## Cu3MgFe2O8 (R-3m)
r2SCAN+U results
maximum atomic magnetic moment μ_max: 3.71 μ_B
spontaneous magnetization: 0.41 T
abs(P(E_F)): 100 %
magnetic energy difference ΔE = E_other − E_FM (lowest-energy other order): -180 meV per magnetic atom

## CrMnSb2 (P-3m1)
DFT (r2SCAN) results
maximum atomic magnetic moment μ_max: 3.95 μ_B
spontaneous magnetization: 0.95 T
abs(P(E_F)): 64 %
magnetic energy difference ΔE = E_other − E_FM (lowest-energy other order): 53 meV per magnetic atom

## NdMgNi4H4 (Pmn21)
DFT (r2SCAN) results
remark: 4f moments left out
maximum atomic magnetic moment μ_max: 0.35 μ_B
spontaneous magnetization: 0.00 T
abs(P(E_F)): 0.00 %
magnetic energy difference ΔE = E_other − E_FM (lowest-energy other order): -8 meV per magnetic atom

## Nb3VC4 (Cmmm, No. 65)
DFT (r2SCAN) results
maximum atomic magnetic moment μ_max: 0.84 μ_B
spontaneous magnetization: 0.00 T
abs(P(E_F)): 0.00 %
magnetic energy difference ΔE = E_other − E_FM (lowest-energy other order): -17 meV per magnetic atom

## Ti3AuN (Pm-3m)
DFT (r2SCAN) results
maximum atomic magnetic moment μ_max: 0.25 μ_B
spontaneous magnetization: 0.20 T
abs(P(E_F)): 64 %
magnetic energy difference ΔE = E_other − E_FM (lowest-energy other order): 8 meV per magnetic atom

## ZrFeSi (Pnma, No. 62)
r2SCAN+rVV10 results
maximum atomic magnetic moment μ_max: 2.32 μ_B
spontaneous magnetization: 0.51 T
abs(P(E_F)): 50 %

## MnTe2 (Pnnm, No. 58)
DFT (r2SCAN) results
maximum atomic magnetic moment μ_max: 4.34 μ_B
spontaneous magnetization: 0.00 T
abs(P(E_F)): 0.00 %
magnetic energy difference ΔE = E_other − E_FM (lowest-energy other order): -104 meV per magnetic atom
measured: MnTe2 (cubic, Pa-3): ordered moment 5 μB (for Mn, 4.2 K)

## Ti3Te4 (C2/m, No. 12)
r2SCAN+rVV10 results
maximum atomic magnetic moment μ_max: 1.07 μ_B
spontaneous magnetization: 0.02 T
abs(P(E_F)): 26 %